First-principles data

r²SCAN predicts that AgBi5Nb4O18 (Cm) has an energy of formation of -2.09 eV per atom. r2SCAN+rVV10 predicts that BiAsSe3 (R3m) has an energy of formation of -0.23 eV per atom. r²SCAN gives Y6SbO12 (R-3) an energy of formation of -3.38 eV per atom. r²SCAN gives MgAs2O6 (P-31m) an energy of formation of -1.77 eV per atom. r²SCAN predicts that IrS4 (P21/c) has an energy of formation of -0.27 eV per atom. r²SCAN gives ZrAl8C7 (R-3m) an energy of formation of -0.32 eV per atom. r2SCAN+rVV10 gives Zn2SnSiN4 (Pc) an energy of formation of -0.58 eV per atom. r2SCAN+D4 gives Bi2TeSe6 (C2/m) an energy of formation of -0.12 eV per atom. r²SCAN gives CoOs (Pmma) an energy of formation of 0.19 eV per atom. r²SCAN gives Mo2Ga2C (P63/mmc) an energy of formation of -0.15 eV per atom. r²SCAN predicts that Sr2La2CoFeO8 (Amm2) has an energy of formation of -2.80 eV per atom. r2SCAN+rVV10 gives Suzuki-type Li6MgCl8 (Fm-3m) an energy of formation of -2.15 eV per atom. GGA-PBEsol predicts that cobalt phosphoselenide (Pbca) has an energy of formation of -0.58 eV per atom. r²SCAN gives Gd2Al3Si4 (Cmce) an energy of formation of -0.38 eV per atom. PBE0 predicts that Ba15SrO4F24 (Cm) has an energy of formation of -3.79 eV per atom. r²SCAN gives chalcopyrite InAlAs2 (I-42d) an energy of formation of -0.51 eV per atom. r²SCAN gives Zr2Be2In (P4/mbm) an energy of formation of -0.35 eV per atom. r²SCAN gives Ni2TaAl (Fm-3m) an energy of formation of -0.47 eV per atom. r²SCAN predicts that cubic dicalcium stannide has an energy of formation of -0.76 eV per atom. r²SCAN gives PtHf23N12 (Pmm2) an energy of formation of -1.27 eV per atom. r2SCAN+U+rVV10 predicts that BaNi4O8 (R-3m) has an energy of formation of -1.22 eV per atom. r²SCAN gives La2CoIrO6 (P21/c) an energy of formation of -2.41 eV per atom. r2SCAN+rVV10 gives Pb3GeTe4 (Pm-3m) an energy of formation of -0.32 eV per atom. r²SCAN predicts that CuZn3InS5 (P1) has an energy of formation of -0.83 eV per atom. r²SCAN predicts that Ta18MoGe11 (C2) has an energy of formation of -0.26 eV per atom. r2SCAN+U gives MnVO3 (P-1) an energy of formation of -2.33 eV per atom. r2SCAN+rVV10 gives Sc2Sn2O7 (P2_1/m) an energy of formation of -2.59 eV per atom. r2SCAN+U gives Sr16Ni15CoO48 (Cm) an energy of formation of -1.88 eV per atom. r2SCAN+rVV10 predicts that Ce3Au6Sn5 (Pmmn) has an energy of formation of -0.65 eV per atom. HSE gives KCaI3 (Cmcm) an energy of formation of -1.73 eV per atom. r²SCAN gives Co3Al2Si (P-3m1) an energy of formation of -0.52 eV per atom. r2SCAN+rVV10 predicts that SnGe2As3 (C2/m) has an energy of formation of -0.04 eV per atom.